DFT results

| crystal | symmetry | method | result |
|---|---|---|---|
| SiS3 | P-1, no. 2 | r2SCAN+rVV10 | density 2.07 g/cm³; energy above competing phases 11 meV/atom; cohesive energy 4.07 eV/atom |
| SrFe4O7 | P-31m, no. 162 | r2SCAN+U | density 4.38 g/cm³; energy above competing phases 145 meV/atom |